DFT results

WC run on ScPdCdZn [F-43m] finished: volume = 16.9 Å³ per atom
DFT-PBEsol run on K2MnCl5Br [I4mm] finished: formation energy = -1.45 eV per atom
TM run on CsRbGeF4Br2 [I-4m2] finished: formation energy = -2.32 eV per atom
BEEF-vdW run on Ti3Mo2 [R-3m] finished: computed band gap = 0.00 eV
r²SCAN+rVV10 run on BSeCl [Amm2] finished: volume = 24.0 Å³ per atom
TM run on CuIn2 [Fm-3m] finished: density of states within about 0.2 eV of the Fermi level = 0.325 states/eV per atom, mean Fermi velocity = 12.64 10⁵ m/s
rVV10 run on Sb2S3 [P21/c] (remark: without LO-TO splitting) finished: highest zone-center phonon frequency = 320 cm⁻¹
MACE-MPA-0 (machine-learned potential) run on MgZrSiO5 [Cc] finished: volume = 12.8 Å³ per atom